Simulation summary

rev-vdW-DF2//r2SCAN+rVV10 gives the reaction O-H* + MoO2Cl2 → O-MoO2Cl* + HCl at a full inhibitor layer of butanethiol (bound by BuSH + OH* → C4H9S* + H2O; 3.3 per nm²), less one molecule per cell, on amorphous HfO2 with 6.7 OH per nm² (1.19 nm² cell) (remark: not checked against measurements; one patch of a glass that a learned potential made) a TS energy relative to separated reactants of -0.46 eV, an energy barrier with respect to the adsorbed state of 0.53 eV, a shift of the transition-state energy by the inhibitor, inhibited less uninhibited surface, each at its best site of 0.34 eV, a ΔE<sub>rxn</sub> (separated reactants → adsorbed products) of -0.75 eV and a reaction energy to the fully separated products, referenced to the separated reactants of -0.37 eV.

RPBE on r2SCAN+rVV10 geometries predicts that one Ru atom on free-standing pristine graphene, at 2% biaxial tension (remark: the same calculation in r2SCAN+rVV10 missed its lab check) has an adsorption energy at the most stable site, relative to the isolated atom (positive = bound) of 1.17 eV.

ωB97M-V//ωB97X-D3(BJ) gives the dissociation of SnH<sub>2</sub>Cl<sub>2</sub>⁻ into SnH<sub>2</sub>Cl and Cl⁻ in the gas phase (remark: not checked against measurements) a reaction energy for dissociation at 0 K of 1.70 eV.

DD-PBE0 on HSE06 geometries gives a substitutional B impurity at the Si site in sinoite (Si<sub>2</sub>N<sub>2</sub>O) (charge +1, spin 1, about C1 symmetry, nucleus: Si with 1 O at 1.61 Å and 3 N at 1.70 to 1.82 Å, 3.4 Å from the atom with the most spin, mean of 2 alike) a site spin magnetisation (Voronoi-cell integration) of -0.004 electrons.